With LAK on r2SCAN geometries, we obtain for GaN (P63mc) with Pb on 6.25% of the Ga sites (2.7×10²¹ cm⁻³) (periodic array of neutral dopants, at the undoped r2SCAN lattice, no spin-orbit coupling) (remark: not checked against measurements; its carriers are neither clearly free nor bound; the conduction band edge is ill-defined) a shift on doping of the lowest level into which the conduction band edge splits (majority spin) of -1.257 eV, a spectral weight of the lowest level into which the conduction band edge splits (majority spin) of 53 %, a shift on doping of the second-lowest level into which the conduction band edge splits (majority spin) of 0.644 eV and a spectral weight of the second-lowest level into which the conduction band edge splits (majority spin) of 45 %.
With TASK on r2SCAN geometries, we obtain for AlP (F-43m) with Te replacing 1.56% of the P atoms (3.8×10²⁰ cm⁻³) (periodic array of neutral dopants, at the undoped r2SCAN lattice, no spin-orbit coupling) (remark: not checked against measurements) a shift on doping of the lowest level into which the conduction band edge splits of -0.158 eV, a spectral weight of the lowest level into which the conduction band edge splits of 33 %, a shift on doping of the second-lowest level into which the conduction band edge splits of -0.004 eV and a spectral weight of the second-lowest level into which the conduction band edge splits of 66 %.